Calculated properties

We ran HSE06 on r2SCAN geometries on a Ga atom (bonded to 4 O; 3.79 Å from the defect) at an O vacancy holding one H (charge -1; as H on metal; the missing O was bonded to 3 In and 1 Zn; nearest metals Zn at 1.5 Å, Zn at 1.7 Å, Zn at 1.8 Å, Zn at 2.4 Å and Zn at 3.2 Å) in amorphous InGaZnO4 (remark: such values missed their lab check; a learned potential made the glass; metals trap two of the electrons, and in HSE06 such forms are almost never as stable as charge +1; includes a lasting rearrangement of the glass) and found that its nuclear quadrupole coupling constant C_Q of ⁷¹Ga is 11.2 MHz.